DFT results

formula; space group; functional; enthalpy of mixing ΔH_mix from the F-43m end members InSb and InN [meV atom⁻¹]
In4Sb3N; P-43m; PET-OMAD-S (machine-learned potential); 157.0